Co at the Os position in monoclinic OsY₄Br₄ (C2/c) (substitution level 1/4) was studied in HSE06 hybrid DFT, where its computed largest energy gap near the Fermi level equals 0.723 eV, its computed HOMO-LUMO gap equals 0.723 eV, its total magnetization of the cell equals 1 μB and its maximum local spin moment equals 1.972 μB.
Within GAM, BaSr2Te3 (C2/c) is found to have a ΔHf of -1.41 eV/atom.
a (110)-oriented tetragonal AgCo₅Ti₄ surface (P4/mmm) (d_slab = 4.2 Å) was studied in r2SCAN meta-GGA, where its near-Fermi-level density of states (DOS, window half-width ≈ 0.2 eV) equals 0.976 states/eV per atom.
Within HSE06 hybrid DFT, Ga4Al3P7 (Imm2) is found to have a computed largest energy gap near the Fermi level of 2.296 eV and a computed HOMO-LUMO gap of 2.296 eV.
Experimentally, undoped SbSI (phase not stated) has an optical gap of 1.95 eV (single crystal, light polarized perpendicular to spontaneous polarization, optical absorption). Within r2SCAN+D3(BJ), neutral He in an interstitial position in monoclinic SbSI (C2/m) (36-atom host supercell) is found to have a computed largest energy gap near the Fermi level of 1.619 eV and a computed HOMO-LUMO gap of 1.619 eV.
Within DFT-LDA, a (010)-oriented orthorhombic AlGa₂PAs₂ surface (Imm2) (d_slab = 17.8 Å) is found to have an ionization potential (IP) of 5.34 eV.
A neutral Co vacancy (11-fold site) in hexagonal Co₁₂Hf₂Si₇ (P6̄) (42-atom host supercell) was studied in optPBE-vdW (remark: doubtful: the moment doesn't fit the electron count, so bands are partly filled on this k-mesh), where its total magnetization of the cell equals 1.601 μB and its maximum local spin moment equals 0.243 μB.
AlGeSe (C2/m) was studied in rVV10, where its bulk elastic modulus equals 36 GPa.
Within PET-OMat-S (machine-learned potential), V substituting for Ta (next to 5 Ta and 3 W) in Ta4W3 (R-3m) (1 in 16) is found to have a substitutional energy of 0.07 eV.
Within DFT (PBEsol), a neutral Au antisite on the Ti site in tetragonal AuTi (P4/mmm) (32-atom host supercell) is found to have a near-Fermi-level density of states (DOS, window half-width ≈ 0.4 eV) of 1.169 states/eV per atom.
A (11-20) film of WMoGe2 (about 10 Å thick) was studied in DFT-LDA, where its near-Fermi-level density of states (DOS, window half-width ≈ 0.2 eV) equals 0.551 states/eV per atom.
A neutral Cu vacancy in monoclinic Cu₄Pd₈Y (C2/m) (pure-element reservoirs, 26-atom supercell) was studied in r2SCAN+D3(BJ) (remark: doubtful: it includes the strain energy of another functional's geometry), where its defect formation enthalpy ΔHf equals 1.50 eV.